Computed values

3C-SiC (F-43m), B substitutional on Si, 3C polytype, charge 0, spin 1/2, about C3v symmetry, nucleus: B with 3 C at 1.65 to 1.66 Å, part of the defect, 2.42 Å from the atom with the most spin by r2SCAN on HSE06 geometries -> boron-11 quadrupole coupling constant (QCC) 3.73 MHz, atomic spin population (Voronoi partitioning) 0.019 electrons
cubic BN, B vacancy, charge 0, spin 3/2, about Td symmetry, nucleus: B with 4 N at 1.56 Å, 3.85 Å from the atom with the most spin, mean of 12 alike by r2SCAN on HSE06 geometries -> boron-11 quadrupole coupling constant (QCC) -0.04 MHz, atomic spin population (Voronoi partitioning) 0.004 electrons
alpha-quartz SiO2, B substitutional on Si paired with Cu at an interstitial site, charge +1, spin 1/2, about C1 symmetry, nucleus: B with 4 O at 1.39 to 1.59 Å and 1 Cu at 2.53 Å, part of the defect, 2.53 Å from the atom with the most spin by HSE06 -> boron-11 quadrupole coupling constant (QCC) -1.71 MHz, quadrupole asymmetry parameter 0.80, atomic spin population (Voronoi partitioning) -0.002 electrons, s-orbital spin population in the atom's PAW sphere -0.001 electrons, integrated p spin density inside the atomic PAW sphere -0.002 electrons
diamond cubic Si (Fd-3m), B on Si's site next to Pt on Si's site, charge 0, spin 1/2, about C3v symmetry, nucleus: B with 3 Si at 2.06 to 2.07 Å and 1 Pt at 2.16 Å, part of the defect and with the most spin by HSE06 -> boron-11 quadrupole coupling constant (QCC) 0.35 MHz, quadrupole asymmetry parameter 0.00, atomic spin population (Voronoi partitioning) 0.274 electrons, s-orbital spin population in the atom's PAW sphere 0.011 electrons, integrated p spin density inside the atomic PAW sphere 0.132 electrons